Simulation summary

We ran a dielectric-dependent hybrid + SOC on Ba0.5Pb0.5Zr0.25Ti0.75O3/LaScO3 on LaScO3(001) (remark: this method failed a lab check: barrier for electrons) and found that its conduction-band edge of LaScO3 above that of Ba0.5Pb0.5Zr0.25Ti0.75O3 is 2.684 eV.

We ran HSE06 + SOC on the GaP0.125As0.875–GaAs heterointerface, (001) orientation, at the in-plane lattice constant of GaAs and found that its conduction-band edge of GaAs above that of GaP0.125As0.875 is -0.064 eV, its valence-band edge of GaP0.125As0.875 above that of GaAs is -0.032 eV, its theoretical bandgap of GaP0.125As0.875 is 1.401 eV and its theoretical bandgap of GaAs is 1.304 eV.

We ran a dielectric-dependent hybrid + SOC on the LaScO3–YLuO3 heterointerface, (001) orientation, at the in-plane lattice constant of LaScO3 (remark: this method failed a lab check: barrier for electrons) and found that its conduction-band edge of YLuO3 above that of LaScO3 is 0.556 eV.

When GaP/Al0.8125Ga0.1875P on GaP(001) is calculated with HSE06 + SOC, the conduction-band edge of Al0.8125Ga0.1875P above that of GaP is -0.493 eV, the valence-band edge of GaP above that of Al0.8125Ga0.1875P is 0.483 eV, the theoretical bandgap of GaP is 2.218 eV and the theoretical bandgap of Al0.8125Ga0.1875P is 2.208 eV.